{"compound": "amorphous GaZnO_x (Ga/Zn = 5/1)", "system": "O atom (bonded to 2 Ga and 1 Zn; 2.60 Å from the defect) at an O vacancy holding one H (charge +1; as H on metal; the missing O was bonded to 3 Ga; nearest metals Ga at 2.0 Å, Ga at 2.4 Å, Ga at 2.5 Å, Ga at 3.1 Å and Zn at 3.5 Å)", "method": "r2SCAN meta-GGA", "remark": "not checked against measurements; a learned potential made the glass; without the cell's charged background, about 0.2 eV higher per unit of positive charge; with the core hole its sign may differ", "O 1s BE shift (initial state only) vs. mean O BE of the defect-free film [eV]": 0.03, "initial-state O 1s core-level shift (CLS) from the same atom's binding energy in the pristine structure [eV]": -0.02}
{"compound": "amorphous In-Ga-Zn oxide (In:Ga:Zn = 4:2:3)", "system": "O atom (bonded to 3 In and 1 Ga; 2.82 Å from the defect) at an O vacancy holding two H (charge 0; as two H on metals; the missing O was bonded to 3 In and 1 Zn; nearest metals Zn at 2.1 Å, In at 2.2 Å, In at 2.3 Å, In at 2.5 Å and Zn at 3.1 Å)", "method": "r2SCAN meta-GGA", "remark": "not checked against measurements; a learned potential made the glass; with the core hole its sign may differ", "O 1s BE shift (initial state only) vs. mean O BE of the defect-free film [eV]": 0.32, "initial-state O 1s core-level shift (CLS) from the same atom's binding energy in the pristine structure [eV]": 0.20}